DFT results

Within r2SCAN meta-GGA, the (010) facet of Fe₃Al₂B₂ (Cmmm) is found to have a surface energy γ of 1.87 J/m^2.